- TiMoSi (Fmmm), on the lattice of ZrMoSi: r2SCAN+SOC density of electronic states g(E) within roughly 0.2 eV on either side of the Fermi level 0.927 states/eV per atom
- Ti3Mo2Pt (P4/mmm, no. 123), at a pressure of 2 GPa: TM density of electronic states g(E) within roughly 0.2 eV on either side of the Fermi level 0.990 states/eV per atom